## tantalum nitride (TaN) [P-6m2], freestanding 1.17 nm (11-20) film, thickness of 8 atomic planes
RPBE on rescaled r²SCAN geometries results
remark: functionals differ widely on its moments
DOS at E_F: 0.296 states/(eV atom)

## substitutional La on the Ga site at the 180° domain wall lying in the (21-30) plane of wurtzite GaN, IDB* wall with one kink per 2.5 unit cells, moving by kink propagation, q = 0, wall area per defect 87 Å²
r²SCAN+rVV10 results
distance from La to its nearest bonded neighbour at the lowest-energy domain-wall site: 2.28 Å
La Bader charge at the energetically favoured wall site: 1.86 e
distance from La to its nearest bonded neighbor in the preferred domain: 2.29 Å
La Bader charge in the more stable domain: 1.85 e

## P on In's site near the interface of Al2O3 on In-terminated InP(001), 0.9 Å into the InP from interface 1, the upper cation-terminated (001) face of InP against Al2O3, at a site bonded to 3 O + 2 P
DFT-HSE06 results
remark: one site in one model; this method missed its lab check
thermodynamic charge transition level ε(0/-1) referenced to the InP valence band maximum: 1.09 eV
E_CBM(InP) − ε(0/-1): 0.23 eV
ε(0/-1) − E_VBM, a-Al2O3: 2.82 eV
E_C − E_t (0/-1, a-Al2O3): 2.62 eV

## a-Si3N4 with 4.3 NH2/nm² and 4.3 NH/nm², reaction [C5H7O2]* + Mo(cht)(CO)3 → [C5H7O2]Mo(cht)(CO)2* + CO (Mo(cht)(CO)3 = tricarbonyl(cycloheptatriene)molybdenum) at a full inhibitor layer of acetylacetone (enol) (bound by Hacac + NH2* → C5H7O2* + NH3; 3.4 per nm²), cell footprint 1.16 nm²
ωB97M-V//r²SCAN+rVV10 results
remark: not checked against measurements; an unconfirmed saddle; its edge-sharing tetrahedra may be unusually reactive; one patch of a glass that a learned potential made; the slab has a lower form
energy of the transition state with respect to the separated reactants: 0.86 eV
reaction barrier from the adsorbed state: 1.54 eV